Calculated properties

Q: What does rev-vdW-DF2 give for Ti(NH)Br4* on N/Ti-terminated TiN(100)?
A: The shortest Ti-N distance (adsorbate Ti, surface N) is 2.24 Å, the shortest adsorbate-surface Ti-Ti bond length is 2.96 Å, the shortest Br-Ti distance (adsorbate Br, surface Ti) is 2.59 Å, the shortest N-Ti distance (adsorbate N, surface Ti) is 1.96 Å, the longest titanium-bromine bond length in the adsorbate is 2.79 Å and the adsorbate Ti–N bond length is 1.85 Å.